* PtCoSi₂ in Pmn2₁: GGA-PBEsol cell volume per atom 13.2 Å³/atom
* cobalt monosilicide (CoSi) in Pnma: LDA cell volume per atom 11.1 Å³/atom